Simulation summary

## monoclinic Rb₂NpCl₄F₂ (C2/m, monoclinic)
r²SCAN+rVV10 shifted to the HSE06 gap results
n∞: 1.64
optical dielectric constant: 2.70
refractive index n (λ = 589 nm): 1.66
static electronic birefringence: 0.076
optical birefringence at 589 nm: 0.084
constringence: 49

## orthorhombic Ba₂Zn₂In (Cmmm, orthorhombic)
r2SCAN results
Ba 5p orbital occupancy per atom: 6.0
Ba 5p-band center vs. EF (occupied states): -14.03 eV
Zn 3d orbital occupancy per atom: 10
Zn 3d-band center vs. EF (occupied states): -7.47 eV
In 5s orbital occupancy per atom: 1.7
In 5s-band center vs. EF (occupied states): -4.98 eV